First-principles data

| formula | space group | functional | B0 [GPa] |
|---|---|---|---|
| WTi2VC4 | R3m | PET-OMAD-S (machine-learned potential) | 278 |
| Ag3CuZn12 | P4/mmm | PET-OMat-S (machine-learned potential) | 80 |
| Na2Nb2Se3S | P3m1 | PBEsol | 71 |
| Pt2B | Fddd | PET-MAD-S 1.6 (machine-learned potential) | 215 |
| Cs2MgBr4 | I4/mmm | LDA | 24 |
| Zr4Fe3RuCo16 | P-43m | MACE-MPA-0 (machine-learned potential) | 186 |
| Hg4Ag4Pd | I4/mmm | MACE-MPA-0 (machine-learned potential) | 68 |
| BaPd2GeAs | I4/mmm | PBEsol | 92 |
| W6Ag | C2/m | PBEsol | 290 |
| TaCrP | P-62m | PET-OMat-S (machine-learned potential) | 243 |
| ordered Nb3Te0.5Se0.5 | Pm-3 | PET-OMAD-S (machine-learned potential) | 168 |
| K2NaGaH6 | Fm-3m | PET-OMAD-S (machine-learned potential) | 25 |
| Zr4GeSi | P4/mcc | PET-OMat-S (machine-learned potential) | 121 |
| AuCoS2 | R-3m | PET-OMat-S (machine-learned potential) | 106 |
| FeCoHfSi2 | I-4m2 | PBEsol | 205 |
| La3SmN4 | Pm-3m | MACE-MPA-0 (machine-learned potential) | 132 |
| SrMg2Rh | R3m | PBEsol | 40 |
| Ba3SrN2FBr | Pm | SevenNet-0+D3(BJ) (machine-learned potential) | 46 |
| RaI4 | P-1 | PET-MAD-S 1.6 (machine-learned potential) | 13 |
| CaMg5La2 | I4/mmm | PET-OMAD-S (machine-learned potential) | 32 |
| MgZnPb6S8 | P-1 | PET-OMAD-S (machine-learned potential) | 43 |
| Ca3Bi3As2PSeS2 | P1 | r2SCAN | 53 |
| Cu7GaSi2 | I4/mmm | PBEsol | 138 |
| BaSr3Pt4In8 | Cm | SevenNet-l3i5 (machine-learned potential) | 46 |